a (110)-oriented Hf$_{2}$ZnIn surface (No. 123) (thickness t = 10.7 Å) was studied in MS-PBEl (remark: doubtful: it includes the strain energy of another functional's geometry), where its surface energy per unit area equals 1.54 J/m². a (11$\bar{2}$0)-oriented ZnMoN$_{2}$ surface (No. 194) (thickness t = 7.2 Å) was studied in PBEsol, where its surface energy per unit area equals 2.73 J/m². a (100)-oriented Ga$_{4}$NPAs$_{2}$ surface (No. 121) (thickness t = 13.3 Å) was studied in r2SCAN, where its surface energy per unit area equals 1.30 J/m². The (11-20) surface of Sc4C2SbTe (P-6m2) (3.4 Å film) was studied in TM (remark: doubtful: it includes the strain energy of another functional's geometry), where its surface energy per unit area equals 1.13 J/m². a (11$\bar{2}$0)-oriented Mn$_{2}$AsSb surface (No. 187) (thickness t = 7.5 Å) was studied in MACE-MPA-0 (machine-learned potential), where its surface energy per unit area equals 0.90 J/m². Within PBEsol, a (010)-oriented MgTiAu$_{4}$ surface (No. 65) (thickness t = 4.3 Å) is found to have a surface energy per unit area of 1.59 J/m². Within HSE06, a (110)-oriented Pt$_{5}$Al surface (No. 123) (thickness t = 5.9 Å) (remark: doubtful: it includes the strain energy of another functional's geometry) is found to have a surface energy per unit area of 1.85 J/m². Within r2SCAN+SOC, a (10$\bar{1}$0)-oriented Mg$_{3}$Y$_{3}$Au$_{2}$Ga surface (No. 189) (thickness t = 6.6 Å) (remark: doubtful: it includes the strain energy of another functional's geometry) is found to have a surface energy per unit area of 1.34 J/m². a (11$\bar{2}$0)-oriented Li$_{2}$BaSrBi$_{2}$ surface (No. 164) (thickness t = 7.4 Å) was studied in PBEsol, where its surface energy per unit area equals 0.66 J/m². a (10$\bar{1}$0)-oriented IrCo surface (No. 164) (thickness t = 6.9 Å) was studied in PET-OMat-S (machine-learned potential), where its surface energy per unit area equals 2.27 J/m². Within HSE06, a (10$\bar{1}$1)-oriented Ag$_{2}$Cu$_{2}$In surface (No. 166) (thickness t = 7.5 Å) (remark: doubtful: it includes the strain energy of another functional's geometry) is found to have a surface energy per unit area of 0.54 J/m². Within LDA, a (110)-oriented TiFe$_{2}$Ga surface (No. 225) (thickness t = 8.1 Å) is found to have a surface energy per unit area of 2.68 J/m². a (100)-oriented NbCuAl surface (No. 107) (thickness t = 8.6 Å) was studied in HISS (remark: doubtful: it includes the strain energy of another functional's geometry), where its surface energy per unit area equals 2.37 J/m². a (010)-oriented Nb$_{11}$Mo surface (No. 65) (thickness t = 13.8 Å) was studied in r2SCAN+D3(BJ)-ATM, where its surface energy per unit area equals 2.52 J/m². Within PBEsol, a (10$\bar{1}$0)-oriented CdHgS$_{2}$ surface (No. 166) (thickness t = 4.7 Å) is found to have a surface energy per unit area of 0.52 J/m². The (110) surface of Y2ZnAl (Fm-3m) (10.0 Å film) was studied in HSE06 (remark: doubtful: it includes the strain energy of another functional's geometry), where its surface energy per unit area equals 1.22 J/m². Within LDA, the (11-20) surface of Ge3SeTe2 (P3m1) (4.1 Å film) (remark: doubtful: it includes the strain energy of another functional's geometry) is found to have a surface energy per unit area of 0.37 J/m². Within LDA, a (001)-oriented Hf$_{5}$NbRu$_{6}$ surface (No. 71) (thickness t = 20.3 Å) (remark: doubtful: it includes the strain energy of another functional's geometry) is found to have a surface energy per unit area of 2.62 J/m². Within r2SCAN+SOC, a (11$\bar{2}$0)-oriented Ta$_{3}$W$_{2}$Mo surface (No. 156) (thickness t = 9.1 Å) (remark: doubtful: it includes the strain energy of another functional's geometry) is found to have a surface energy per unit area of 2.92 J/m². The (010) surface of AuGaSe2 (Pna21) (4.3 Å film) was studied in LDA (remark: doubtful: it includes the strain energy of another functional's geometry), where its surface energy per unit area equals 0.10 J/m². Within PBEsol, tetragonal Al1 Hf1 Ir2 Sr1(100) surface (I4̄m2) (4.2 Å thick layer) is found to have a surface energy per unit area of 1.45 J/m². a (10$\bar{1}$0)-oriented Nb$_{2}$IrCo$_{3}$ surface (No. 194) (thickness t = 12.3 Å) was studied in r2SCAN, where its surface energy per unit area equals 2.68 J/m². a (11$\bar{2}$0)-oriented PbS surface (No. 194) (thickness t = 12.2 Å) was studied in MACE-MPA-0 (machine-learned potential), where its surface energy per unit area equals 0.28 J/m². Within HISS, a (001)-oriented MgCo$_{4}$Ge$_{6}$ surface (No. 121) (thickness t = 12.9 Å) (remark: doubtful: it includes the strain energy of another functional's geometry) is found to have a surface energy per unit area of 1.74 J/m².